Calculated properties

compound & symmetry & case & functional & remark & result \\
\hline
CsRbPdSe2 & Imm2 & (100) surface, 3.8 Å film & HISS & - & theoretical E$_{g}$^dir 1.694 eV \\
Ni$_{2}$Co$_{2}$Ru$_{3}$ & #8 & (010)-oriented surface, 5.1-Å-thick slab & HSE06 & doubtful: the run may have ended in a false, metastable or unconverged electronic or spin state & net magnetization 1.37 Bohr magnetons per atom \\
AlB2 & P6/mmm & Ge substituting for Al, 1 in 8 & r2SCAN+D3(BJ) & - & electronic DOS in a window of about ±0.4 eV centered on the Fermi energy 0.116 states/eV per atom \\
PtPdCaGe$_{2}$ & #119 & (100)-oriented surface, 6.4-Å-thick slab & r2SCAN+SOC & - & surface energy per unit area 1.01 J/m^2 \\